Simulation summary

Hf2CrRh in P4/mmm, #123 by r²SCAN -> lattice constant a 3.218 Å, lattice constant c 6.525 Å
Cd4Zn3S4Se3 in R3m, #160, S-site Br (site 3 of 4), 1 of 12 replaced by r2SCAN+rVV10 (remark: doubtful: it includes the strain energy of another functional's geometry) -> substitution energy 1.25 eV
SnGeSi2O8 in P-4, #81, neutral O-site vacancy (next to 1 Si), 24-site supercell, all Δμ = 0 relative to the elemental phases by HSE -> formation energy 3.41 eV
Cr5Al in P4/mmm, #123 by MACE-MPA-0 (machine-learned potential) -> volume 12.3 Å³/atom
Hf2ZnSi in P2_1/m, #11 by GGA-PBEsol -> formation energy -0.59 eV/atom
CsRbAg6Te4 in C2/m by MACE-MPA-0 (machine-learned potential) -> shear modulus (Hill average) 6.36 GPa, Young's modulus (Hill average) 16.20 GPa, Poisson's ratio (Hill average) 0.275, longitudinal speed of sound in a polycrystal 2.054 km/s, transverse speed of sound in a polycrystal 1.145 km/s, elastic Debye temperature 111.7 K
Fr2MoOCl5 in I4mm, #107, (100) facet, 7.3 Å thin film by GGA-PBEsol -> ionization energy 5.29 eV
TaNbW6 in Cmmm, neutral C interstitial, 32-atom cell by vdW-DF3-opt2 -> density of states within about 0.4 eV of the Fermi level 0.436 states/eV per atom